First-principles data

compound & space group & system & lab value & method & remark & result \\
\hline
rhombohedral scandium aluminum silver selenide ScAl4AgSe8 & R3m & - & - & SCAN+rVV10 & - & hole mass (harmonic mean over directions) 0.451 m_e; energy of mixing from Sc5AgSe8 and Al5AgSe8 in the F-43m structure 14.65 meV/atom \\
BaIrBr6 & R-3m & - & - & r²SCAN+SOC & - & density of states within about 0.2 eV of the Fermi level 0.668 states/eV per atom \\
tetragonal intermetallic HfPtPdCu & I-4m2 & - & - & DFT-PBEsol & - & elastic Debye temperature 310.4 K \\
cubic ordered Ga0.75Al0.25N & P-43m & +2.4% (001) biaxial strain & - & DFT-r2SCAN & without LO-TO splitting & top optical phonon 697 cm⁻¹ \\
tetragonal calcium aluminum sulfide CaAl2S4 & I422 & - & - & LMBJ & - & hole mass (harmonic mean over directions) 1.387 m_e \\
orthorhombic yttrium oxide Y2O3 & Pbcn & at a pressure of 20 GPa & Y2O3 (Ia-3): static permittivity = 15 (gate dielectric) & DFT-r2SCAN & - & static permittivity 17 \\
tetragonal intermetallic Ta2CoRu5 & I4/mmm & at a pressure of 3 GPa & - & DFT-r2SCAN & - & volume 14 Å³ per atom \\
orthorhombic intermetallic LaIrIn2 & Cmcm & - & - & DFT-HSE06 & - & density of states within about 0.4 eV of the Fermi level 0.402 states/eV per atom \\
trigonal cesium yttrium mercury bromide CsYHgBr6 & P312 & at a pressure of 1 GPa & - & DFT-r2SCAN & without LO-TO splitting & top optical phonon 202 cm⁻¹ \\
Ta3Mo5 & Im-3m & - & - & DFT (LDA) & - & bulk modulus 266 GPa \\
L12 Pd3Ti & Pm-3m & -1% (001) biaxial strain & - & DFT-r2SCAN & - & density 10.43 g/cm³; mean distance to the nearest neighbour 2.725 Å; shortest distance from Ti to its first shell of neighbours 2.725 Å; longest distance from Ti to its first shell of neighbours 2.754 Å; strain normal to the (001) plane 1.087 % \\
orthorhombic AlGa3Sb3N & Pmm2 & - & - & DFT-HSE06 & - & elastic Debye temperature 303.3 K \\
rhombohedral Ga & R-3m & at a pressure of 3 GPa & - & DFT-HSE06 & - & density of states within about 0.4 eV of the Fermi level 0.160 states/eV per atom \\
TaNbNi2Ga2 & P-4m2 & - & - & DFT-PBEsol & doubtful: the gap is so narrow that the bands may be crossed or inverted & theoretical band gap 0.1 eV \\
cubic intermetallic Ta3Cu & Pm-3n & - & - & DFT (LDA) & - & theoretical band gap 0.0 eV \\
tetragonal intermetallic MoRh6Ga & P4/mmm & - & - & DFT-r2SCAN & - & energy of formation -0.3 eV per atom \\
orthorhombic SnHgAg2S2Se2 & Fmm2 & +1.2% (001) biaxial strain & - & PET-OMAD-S (machine-learned potential) & - & volume 26 Å³ per atom \\
rhombohedral Al3In2N2Sb3 & R3m & - & - & DFT-HSE06 & - & theoretical band gap 0.0 eV \\
orthorhombic SnSi4Ge3C2 & Imm2 & - & - & PET-MAD-S 1.6 (machine-learned potential) & - & shear modulus (Hill average) 62.43 GPa; Young's modulus (Hill average) 156.6 GPa; highest zone-centre vibration of the computed cell 711.7 cm⁻¹; energy of mixing from SnSi4Ge5 and SnSi4C5 in the Imm2 structure 283.5 meV/atom; Poisson's ratio (Hill average) 0.254; Vickers hardness (empirical estimate) 9.427 GPa \\
HfPt7 & Fm-3m & - & - & DFT-r2SCAN & - & density of states within about 0.2 eV of the Fermi level 0.959 states/eV per atom \\
B4PAsSb2 & I-42m & +3% biaxial strain in the (001) plane & - & DFT-r2SCAN & - & lattice constant a 5.095 Å; lattice constant c 9.820 Å; density 5.115 g/cm³; mean distance to the nearest neighbour 2.110 Å; shortest distance from Sb to its first shell of neighbours 2.255 Å; longest distance from Sb to its first shell of neighbours 2.255 Å \\
orthorhombic Hg2Cd3S4Te & Imm2 & +3% (100) biaxial strain & - & DFT-r2SCAN & without LO-TO splitting & top optical phonon 262 cm⁻¹ \\
tetragonal intermetallic Zr2MoPd & P4/mmm & - & - & revTPSS & - & theoretical band gap 0.0 eV \\
Ba2AgO4 & I4/mmm & - & - & DFT-r2SCAN & doubtful & resistivity from phonons at 300 K (along c) 8041 μΩ cm \\